Computed values

Task: estimate the r2SCAN+rVV10 result for cation–anion codoped Pca2₁ HfO2 (Y on 3.12% of cation sites, F on 1.56% of anion sites) (fully relaxed, one Hf31YO63F special quasirandom structure (SQS), single-domain, x_1 along the long axis and x_3 along P, with P referenced to fluorite).
Answer: clamped-ion piezoelectric constant e33 0.60 C/m², internal-strain part of the piezoelectric constant e33 -1.98 C/m² and clamped-ion elastic constant C33 448 GPa

Task: estimate the r2SCAN+rVV10 result for the polar Pca2₁ phase of ZrO2 with 6.25 cat.% Ge and 6.25 cat.% Ce (fully relaxed, one Zr28Ge2Ce2O64 special quasirandom structure (SQS), single-domain, x_1 along the long axis and x_3 along P, with P referenced to fluorite).
Answer: clamped-ion piezoelectric constant e33 0.57 C/m², internal-strain part of the piezoelectric constant e33 -3.36 C/m² and clamped-ion elastic constant C33 430 GPa